| crystal | symmetry | case | functional | remark | result | measured |
|---|---|---|---|---|---|---|
| Zn4TeSSe2 | Pm, monoclinic | - | LDA | - | ΔE_f -0.62 eV/atom | - |
| (11-20)-oriented wurtzite GaP surface | - | 3.9-Å-thick slab | GGA-PBE | - | electron affinity (EA) 3.79 eV | GaP (F-43m): electron affinity 4 eV (300 K) |
| alpha-TeO2 | P4_12_12, tetragonal | - | r²SCAN | - | calculated band-gap energy 3.27 eV | optical gap 3.75 eV (α) |
| NiO | R-3m | Au substituting for Ni, under -3% of biaxial strain in the (0001) plane, 1 in 14 | GGA-PBE | - | total spin magnetic moment of the cell 1.001 Bohr magnetons; largest on-site spin moment 1.340 Bohr magnetons | - |
| gamma-Sn3N4 | - | O incorporated on the N sublattice, with 6.25% oxygen | GGA-PBE | - | cell length a 9.192 Å; avg. dopant–NN distance (4 neighbors) 2.270 Å; relative variation of the volume per atom 1.672 % | - |
| ScTe | P6_3/mmc, hexagonal | Y incorporated on the Sc sublattice, with 25% yttrium | GGA-PBEsol | - | DOS near E_F (about ±0.4 eV) 0.535 states/eV per atom | - |
| zinc-blende HgSe | F-43m | (110) surface, 6.6 Å film | WC | - | electron affinity (EA) 4.35 eV | - |
| Pt3S2Se4 | P3m1, trigonal | Br incorporated on the Se sublattice (site 4 of 4), with 3.57% bromine | PBE+D3(BJ) | - | DOS near E_F (about ±0.4 eV) 0.246 states/eV per atom | - |
| (11-20)-oriented Si2CGe surface | P3m1, trigonal | 5.1-Å-thick slab | LDA | - | DOS near E_F (about ±0.2 eV) 0.264 states/eV per atom | - |
| Mg3F2Br4 | I4/mmm | I substituting for Br, 1 in 16 | LDA | doubtful: it includes the strain energy of another functional's geometry | energy of substitution 0.69 eV | - |
| (100)-oriented SnNiAg2 surface | Pmn2_1, orthorhombic | 9.1-Å-thick slab | GGA-PBEsol | - | average nearest-neighbor distance 2.690 Å; slab thickness between the outermost nuclei 7.115 Å; min. internuclear distance 2.562 Å | - |
| orthorhombic Ba2SiO4 | Pnma | Pb substituting for Ba (20-fold site), 1 in 8 | HSE06@PBE | - | calculated largest energy gap near the Fermi level 5.571 eV; calculated energy separation between the highest filled and lowest empty states 5.571 eV | - |
| AlGa5P3As3 | Pm, monoclinic | neutral F in an interstitial position, calculated in a cell of 24 atoms | GGA-PBEsol | - | calculated largest energy gap near the Fermi level 1.072 eV; calculated energy separation between the highest filled and lowest empty states 0.000 eV | - |
| Ga3Al3As5Sb | P3m1 | neutral As vacancy (site 2 of 5), 48-atom cell, from the pure elements | PET-OMat-S (machine-learned potential) | - | defect formation energy 3.73 eV | - |
| Zr3TiN2 | Amm2 | (010) surface, 7.7 Å film | GGA-PBE | - | surface energy 2.14 J/m2 | - |
| PtSi2C2Sn | Imm2, orthorhombic | - | CHGNet 0.3.0 (machine-learned potential) | - | cell volume per atom 14.6 Å³ per atom | - |
| (001)-oriented rutile VO2 surface | - | 7.1-Å-thick slab | GGA-PBE | - | DOS near E_F (about ±0.2 eV) 0.452 states/eV per atom; spin polarization near the Fermi level 95.26 %; largest on-site spin moment 0.989 Bohr magnetons | - |
| GaCu2BSe4 | I-4, tetragonal | - | PBE+D3(BJ) | - | m_h* (harmonic average over directions) 0.339 m₀; Voigt–Reuss–Hill shear modulus 33.69 GPa; Young's modulus (Voigt–Reuss–Hill average) 88.48 GPa; second-order elastic constant C11 110.2 GPa; second-order elastic constant C12 63.14 GPa | - |
| Sn2ZnNi | P-3m1, trigonal | - | GGA-PBEsol | - | DOS near E_F (about ±0.2 eV) 0.384 states/eV per atom | - |
| SiTiN2 | R-3m, rhombohedral | W incorporated on the Ti sublattice, substitution level 1/7 | optB88-vdW | doubtful: it includes the strain energy of another functional's geometry | energy of substitution 3.18 eV | - |
| Ga3PAsSb | P3m1, trigonal | Sn incorporated on the Ga sublattice (next to 1 P and 3 Sb), with 8.33% tin | GGA-PBEsol | - | cell length a 4.104 Å; length of lattice vector c 10.04 Å; avg. dopant–NN distance (4 neighbors) 2.690 Å; relative variation of the volume per atom 3.039 % | - |
| Na3MnCAsO7 | P21/m | - | GGA-PBE | - | net magnetic moment μ 0.38 μB/atom | - |
| SnSi3Ge4 | P-43m, cubic | - | r²SCAN | - | S-wave velocity of the polycrystalline material 3.492 km/s; Debye characteristic temperature from elastic data 404.0 K | - |
| SnCuO2 | P4mm, tetragonal | - | PBE+D3(BJ) | - | cell volume per atom 15.1 Å³ per atom | - |
| (110)-oriented rock salt AgCl surface | Fm-3m, cubic | 9.6-Å-thick slab | r²SCAN+rVV10 | - | VBM depth below vacuum 5.63 eV | AgCl (Fm-3m): ionisation energy 6 eV (photoemission threshold) |
| Ti2HfN3 | P-3m1, trigonal | - | PET-MAD-S 1.6 (machine-learned potential) | - | bulk modulus K 235 GPa | - |
| Cd6S3SeTe2 | P3m1, trigonal | neutral S vacancy (site 3 of 3), 36-site supercell, all Δμ = 0 relative to the elemental phases | GGA-PBE | - | defect formation energy 2.41 eV | - |
| ferroelectric LiNbO3 | R3c | (11-20) surface, 5.1 Å film | optB88-vdW | - | electron affinity (EA) 2.98 eV | LiNbO3 (R3c): electron affinity 1.5 eV |
| zero-dimensional perovskite PbCs4Br6 | - | - | GGA-PBE | - | static k value 9.0 | - |
| MoWSe4 | Pmma, orthorhombic | two-dimensional crystal, 1L | HSE06@PBE | - | VBM depth below vacuum 5.32 eV | - |
| (010)-oriented TiZrHf2N4 surface | C2/m, monoclinic | 4.7-Å-thick slab | r²SCAN | - | surface energy 2.97 J/m2 | - |
| (11-20)-oriented MgBeO2 surface | P3m1, trigonal | 7.6-Å-thick slab | GGA-PBEsol | - | VBM depth below vacuum 5.38 eV | - |